DD-RSH-CAM predicts that Cr substituting for Al in InAlP2 (P-4m2) (remark: this method missed its lab check on levels) has a 300 K emission peak width (FWHM) for capture of a CBM electron by the 0 charge state of 0.30 eV.

r2SCAN+rVV10 gives the ligand transfer F* + CH3OH → OCH3* + HF, which hands OCH3 to a top Si atom (originally bonded to 3 O and 1 F) on α-cristobalite SiO2(101) with 4.9 F per nm² (1.63 nm² cell) an oxygen-silicon distance in the transition-state geometry, for the bond that forms of 1.73 Å, a hydrogen-fluorine distance in the transition-state geometry, for the bond that forms of 1.22 Å, a H-O separation at the saddle point (bond broken in the reaction) of 1.13 Å, a F-Si separation at the saddle point (bond broken in the reaction) of 2.05 Å and a lower bound for the TS imaginary mode (magnitude) of 548 1/cm.

HSE06 hybrid DFT gives substitutional iron (Fe_Ga) with additional hydrogen near the a-HfO2/a-InGaZnO4 heterointerface (2.9 Å into the amorphous InGaZnO4 from interface 1) (remark: one site in one model; the glass itself may hold the carrier; not checked against measurements) a thermodynamic charge-state transition energy (+2/+1) measured from the valence band top of amorphous InGaZnO4 of 0.75 eV.

HSE06 on r2SCAN geometries predicts that an In atom (bonded to 5 O at 2.05 to 2.24 Å) in amorphous In-Ga-Zn-O (In:Ga:Zn = 10:1:1) (defect-free, quenched sample 6) (remark: such values missed their lab check, which had only other elements; a learned potential made the glass) has a C_Q(¹¹⁵In) of -141 MHz.